First-principles data

## monoclinic I4KRb2Tl in P2/m, monoclinic
DFT-PBEsol results
cell volume per atom: 45 Å3/atom

## triclinic ordered Si0.75Ge0.25O2 in P1, triclinic
hybrid DFT (HSE06) results
cell volume per atom: 16 Å3/atom

## rhombohedral ordered Mg0.5Cd0.25Zn0.25O in R3m, rhombohedral
PET-OMAD-S (machine-learned potential) results
cell volume per atom: 10 Å3/atom

## ScZnGaSi in Pmmm
MACE-MPA-0 (machine-learned potential) results
cell volume per atom: 16 Å3/atom

## hexagonal AgAuNa2Te2 in P-6m2, hexagonal
LAK results
cell volume per atom: 28 Å3/atom

## InAl2N3 in P-3m1, +0.8% uniaxial strain along [11-20]
DFT (r2SCAN) results
cell volume per atom: 10 Å3/atom

## tetragonal MgNOSc in P4/mmm, tetragonal
TM results
cell volume per atom: 11 Å3/atom

## Ti2Cu in P21/m
PET-MAD-S 1.6 (machine-learned potential) results
remark: doubtful
cell volume per atom: 15 Å3/atom

## tetragonal SSc2 in I4/mmm, tetragonal
DFT (LDA) results
cell volume per atom: 16 Å3/atom

## Re3Si4 in I4/mmm
DFT-PBEsol results
cell volume per atom: 13 Å3/atom

## orthorhombic La2OSe2 in Ibam, orthorhombic
r2SCAN+D3(BJ)-ATM results
cell volume per atom: 24 Å3/atom

## orthorhombic Cu2GaNi2Zr in Imm2, orthorhombic
DFT-PBEsol results
cell volume per atom: 13 Å3/atom

## tetragonal ordered Mg0.5Cd0.5PtIn in P-4m2, tetragonal, +1% equibiaxial strain in (001)
DFT (r2SCAN) results
cell volume per atom: 22 Å3/atom

## CoSb2-type IrN2, -1.2% equibiaxial strain in (010)
r2SCAN+D3(BJ)-ATM results
cell volume per atom: 9 Å3/atom

## orthorhombic AlHf2Si2 in Immm, orthorhombic
DFT (LDA) results
cell volume per atom: 16 Å3/atom

## monoclinic AlIn2PSb2 in Cm, monoclinic
PET-OMat-S (machine-learned potential) results
cell volume per atom: 31 Å3/atom

## orthorhombic Nb2Ti6VZn3 in Cmmm, orthorhombic
hybrid DFT (HSE06) results
cell volume per atom: 16 Å3/atom

## trigonal AuPd3Sn2 in P-3m1, trigonal
DFT (LDA) results
cell volume per atom: 17 Å3/atom

## hexagonal CoNi2Zn3Zr3 in P-62m, hexagonal
DFT-PBEsol results
cell volume per atom: 15 Å3/atom

## NbMo in Pm-3m
r2SCAN-L results
cell volume per atom: 17 Å3/atom

## tetragonal N2ScY in P4mm, tetragonal
DFT (r2SCAN) results
cell volume per atom: 13 Å3/atom

## orthorhombic ordered Cs0.5Rb0.5AuO2 in Amm2, orthorhombic, 2 GPa
DFT (r2SCAN) results
cell volume per atom: 21 Å3/atom

## Au2AgNiIn2 in P-4m2
hybrid DFT (HSE06) results
cell volume per atom: 21 Å3/atom

## tetragonal CuInO3SSr2 in P4/nmm, tetragonal
hybrid DFT (HSE06) results
cell volume per atom: 16 Å3/atom

## Nb4RuAlN2 in P-6m2
r2SCAN+D3(BJ)-ATM results
cell volume per atom: 14 Å3/atom

## tetragonal C5Si4Ti in I-4, tetragonal, +3.6% equibiaxial strain in (001)
DFT-PBEsol results
cell volume per atom: 11 Å3/atom

## rhombohedral ordered Mg0.75Zn0.25Se in R-3m, rhombohedral, 2.5 GPa
DFT (r2SCAN) results
cell volume per atom: 19 Å3/atom

## BaSrCd2O2S2 in P3m1
DFT (r2SCAN) results
cell volume per atom: 23 Å3/atom

## RbK2ReO4 in I-4, -0.8% biaxial strain in the (001) plane
DFT-PBEsol results
cell volume per atom: 19 Å3/atom

## tetragonal Mg3S4Sn in P4/mmm, tetragonal
hybrid DFT (HSE06) results
cell volume per atom: 20 Å3/atom

## orthorhombic HfMgO4Zn in Imma, orthorhombic
DFT (r2SCAN) results
cell volume per atom: 12 Å3/atom

## monoclinic ordered PbS0.25Se0.5Te0.25 in P2/m, monoclinic, -0.8% equibiaxial strain in (001)
BEEF-vdW results
cell volume per atom: 31 Å3/atom